- Sn$_{3}$S$_{2}$Se$_{4}$ [C2/m, monoclinic], ultrathin sheet, layer count 2: HSE06@PBE computed smallest direct gap 1.304 eV